crystal & theory & remark & valence offset (film less substrate) [eV] & conduction offset (film less substrate) [eV] \\
\hline
cubic antiperovskite Sr3BiN (110)/cubic Si (100), coincidence cell 3 & r2SCAN+rVV10 with HSE06 band edges & - & 0.0820 & -0.309 \\
Cmc21 Cs2Se3(110) on F-43m GaAs(111)B, fit 2 & r2SCAN+rVV10 with HSE06 band edges & - & -0.688 & -0.356 \\
F-43m GaP(111)A on P-6m2 GaSe(0001), fit 2 & r2SCAN+rVV10 with HSE06 band edges & - & 1.06 & 1.49 \\
tetragonal TlInSe2 (110)/orthorhombic MgB7 (001) & r2SCAN+rVV10 with HSE06 band edges & - & 0.295 & -0.910 \\
orthorhombic CsO (011)/orthorhombic MoO3 (100) & r2SCAN+rVV10 with HSE06 band edges & - & 2.27 & 2.30 \\
F-43m CdS(110) on Fm-3m KBr(110) & r2SCAN+rVV10 with HSE06 band edges & - & 1.19 & -2.21 \\
orthorhombic Rb2S5 (001)/cubic ZnSe (110) & r2SCAN+rVV10 with HSE06 band edges & - & 0.120 & 0.535 \\
rhombohedral CdCl2 (0001)/γ-KNO3 (11-20) & r2SCAN+rVV10 with HSE06 band edges & - & -1.22 & -1.41 \\
monoclinic Ba3As14 (011)/rhombohedral Sb2TeSe2 (0001) & r2SCAN+rVV10 with HSE06 band edges & - & -0.220 & 1.03 \\
rhombohedral RbHoS2 (0001)/cubic InP (111)A, coincidence cell 3 & r2SCAN+rVV10 with HSE06 band edges & 4f levels left out & 0.853 & 2.63 \\
Fm-3m ScN(100) on P63/mmc MoTe2(0001) & r2SCAN+rVV10 with HSE06 band edges & - & 0.904 & 0.618 \\
Fm-3m CsF(100) on Pm-3m BaSnO3(110), fit 4 & r2SCAN+rVV10 with HSE06 band edges & - & -0.984 & 3.78 \\